First-principles data

crystal; symmetry; case; method; remark; result
BiSbF6; Amm2; -; MS2; -; ΔE_f -2.19 eV per atom
AlLi2NaF6; R-3; -; RPA@r2SCAN; -; ΔE_f -3.42 eV per atom
Bi2Zn2NaRb; P-3m1; -; PET-OMat-S (machine-learned potential); -; volume 32.7 A^3/atom
Ca4N2ClI; P-6m2; under an applied pressure of 2 GPa; GLLB-SC; -; calculated direct band gap 4.619 eV
Pt6MoZn; P4/mmm; -; r2SCAN meta-GGA; -; volume 15.0 A^3/atom
RhPd5; P4/mmm; -2% biaxial strain in the (100) plane; PET-OMat-S (machine-learned potential); -; volume 14.8 A^3/atom
HfTa2Zr3N6; P-6m2; -; OFR2; -; electronic density of states near the Fermi level (within about 0.4 eV) 0.362 states/eV per atom
Sn2VSe6; R-3; -; r2SCAN+D3(BJ); "not the ground state; doubtful"; "elastic tensor component C33 28.90 GPa; elastic tensor component C44 10.38 GPa; ν_H 0.280"
AuBa2As; Fm-3m; -; DFT-LDA; -; calculated band gap 0.40 eV
TlK2Cl3; Immm; biaxially strained by +0.5% in the (100) plane; HSE06 hybrid DFT; -; volume 33.0 A^3/atom
TiSiO4; Cmmm; -; r2SCAN meta-GGA; -; calculated direct band gap 1.486 eV
NiCo2PtGe2; Pmm2; -; MACE-MPA-0 (machine-learned potential); -; volume 13.2 A^3/atom
Be3Hg5S6Se2; P3m1; -; M06-SX; -; calculated band gap 0.45 eV
Co2STe; P-4m2; -; r2SCAN meta-GGA; -; "density ρ 6.577 g/cm3; average nearest-neighbor distance 2.186 Å; lattice parameter along the a axis 3.874 Å; c-axis lattice parameter 4.670 Å; ⟨d_NN⟩ (Co site, 2-fold coordination) 2.085 Å"
ZrTaSnSe6; P3m1; -; LAK; doubtful: it includes the strain energy of another functional's geometry; ΔE_f -0.83 eV per atom
NaAlGe; F-43m; -; r2SCAN meta-GGA; -; ΔE_f -0.12 eV per atom
foordite (Nb2SnO6); -; biaxially strained by -3% in the (001) plane; r2SCAN+D3(BJ)-ATM; -; calculated direct band gap 1.900 eV
InPdRuCd; F-43m; -; r2SCAN meta-GGA; -; volume 16.6 A^3/atom
Li2SnO3; Cmmm; +2.4% uniaxial strain along [100], other dimensions held; GGA-PBEsol; -; "elastic strain energy 4.859 meV per atom; longitudinal stress in uniaxial tension (+) or compression (−) 5.951 GPa"
Sn2Ge2S2TeSe; Pm; -; rVV10; -; calculated direct band gap 0.964 eV
Al7Sr2Mg; P-4m2; -; WC; doubtful; electronic density of states near the Fermi level (within about 0.2 eV) 0.267 states/eV per atom
Ca2AuN; R-3m; -; HLE16; -; "average high-frequency dielectric constant 7.716; isotropically averaged refractive index n(λ → ∞) 2.778"
Ru3NbB; Pm-3m; -; SevenNet-l3i5 (machine-learned potential); without LO-TO splitting; highest-frequency Γ mode without LO–TO splitting 531 1/cm
Ga2ZnSTe2Se; P1; -; GGA-PBEsol; doubtful; static dielectric constant 12.3
In2Al2PAsSb2; Fmm2; -; TASK; -; calculated band gap 1.07 eV
AuAgNa2Se2; P-6m2; -; v2-sregTM; -; calculated band gap 0.00 eV
Al2RbCsS4; C2; under uniaxial strain of -3% in the [010] direction; MS0; -; calculated direct band gap 4.256 eV
Zn3HgS4; Cm; under an applied pressure of 2 GPa; MVS; -; calculated direct band gap 2.430 eV
MnTi3; Immm; -; BEEF-vdW; -; "electronic density of states near the Fermi level (within about 0.2 eV) 0.959 states/eV per atom; average v_F 2.634 10⁵ m/s"
TiSnTe; P4/nmm; -; GGA-PBEsol; doubtful; "phonon resistivity ρ_ph perpendicular to c at T = 300 K 35.23 μΩ·cm; c-axis resistivity due to electron-phonon scattering at 300 K 260.2 μΩ·cm; λ_ep 0.141; conduction-electron mean free path at 300 K 7.481 nm"
GaTlF4; P4/mmm; fixed CsGaF4 cell; HSE06 hybrid DFT; doubtful: two programs disagree under PBEsol; average nearest-neighbor distance 2.093 Å
InPdPt; C2/m; -; r2SCAN meta-GGA; -; "lattice parameter along the a axis 8.741 Å; length of lattice vector b 4.133 Å; c-axis lattice parameter 5.670 Å; density ρ 13.88 g/cm3; average nearest-neighbor distance 2.769 Å; β (conventional cell) 103.5 degrees"